Calculated properties

Si_2O≡Si dangling bond near the interface in Si(001)/SiO2/Hf0.5Zr0.5O2, 0.6 Å into the Si from interface 1, the upper (001) face of Si against SiO2, total charge 0, reaction: Si• + H2 → Si-H + H by r2SCAN + harmonic transition-state theory (remark: one path at one site in one model; the released atom ends up bonded, not free; only H's modes are counted; no tunnelling; the same calculation in HSE06 missed its lab check) → kinetic isotope effect on the forward rate, hydrogen over deuterium (at 125 °C) 4.7, kinetic isotope effect on the forward rate, hydrogen over deuterium (at 400 °C) 2.9, kinetic isotope effect on the reverse rate, hydrogen over deuterium (at 125 °C) 3.6, kinetic isotope effect on the reverse rate, hydrogen over deuterium (at 400 °C) 2.2
pristine ruthenium (0001) substrate, Cl atom (in Cl4Mo; bonded to Mo, and to Ru of the surface; one of 2 alike) of the adsorbed product of the step MoCl5 → MoCl4* + Cl*, adsorption density 0.99 nm⁻² by RPBE ΔSCF on r2SCAN+rVV10 geometries (remark: not checked against measurements; the product may have lower forms) → core-level Cl 2p3/2 binding-energy shift (relative to Cl bonded to H in gaseous HCl, after adding the adsorbate-free surface's work function) -3.94 eV
interface between fcc Rh(111) and CsCl-type RuSi(110), bottom-to-top order, commensurate at 15:8 surface unit cells, ≤1.1% strain, close-packed directions aligned by PBEsol + Landauer transport (remark: the same calculation in r2SCAN missed its lab check on sharp joins of pure metals; an idealized interface) → specific resistance 3.18 fΩ m², mean electron reflection probability (incident from the lower Rh) 90.1 %, mean electron reflection probability (incident from the upper RuSi) 47.7 %, Landauer conductance per area 0.2166 ×10¹⁵ S/m²
cubic InP (space group F-43m), interstitial hydrogen atom complexed with a phosphorus-site vacancy (H_i–V_P), charge 0, atom: In with 3 P at 2.59 to 2.72 Å and 1 In at 3.07 Å, 2.2 Å from the defect by r2SCAN meta-GGA (remark: the vacancy's electrons may be shared out unevenly) → Bader charge of In (ground state) 0.58 e, change in the Bader charge of In (from the perfect crystal) -0.24 e